Simulation summary

compound	symmetry	system	theory	remark	r2SCAN NH3* dissociation barrier [eV]	energy of the NH3 dissociation transition state with the r2SCAN functional [eV]	r2SCAN final-state (FS) energy of NH3 split into neighbouring adsorbates [eV]
CuTiGe2	#129	(112) slab	r²SCAN	on (112), nearest to Cu and Ti	1.00	-0.22	-1.13
Cu4Tm3Ge4	#71	(110) slab	r²SCAN	on (110), nearest to Ge and Tm	0.98	-0.25	-1.26